First-principles data

Calculations on interstitial H at the Σ3 (111)[1-10] symmetric tilt grain boundary in diamond-cubic Si (most stable interstitial site, charge 0, one solute atom per 1.16 nm²) with r²SCAN (remark: not checked against measurements) yield an E_seg relative to an interstitial site in bulk Si (negative if bound) of -0.04 eV.